Calculated properties

We ran r²SCAN on an As atom occupying a P lattice site (3-fold site) in Au2P3 [C2/m, No. 12] (5.56% As-doped) and found that its a is 5.895 Å, its unit-cell edge length b is 14.47 Å, its lattice parameter c is 4.759 Å, its doped-site bond distance d_avg, averaged over the 3 nearest neighbours is 2.355 Å and its relative change in mean atomic volume is 0.865 %.